Calculated properties

At the r2SCAN+SOC level, Bi_{Sb} in F6PdSb [Fm-3m, No. 225] (1 in 4) (remark: doubtful: it includes the strain energy of another functional's geometry) shows a substitution energy of 0.11 eV.
According to r2SCAN, Ti8AgPdZn2 [I4/mmm] has a formation energy of -0.22 eV/atom.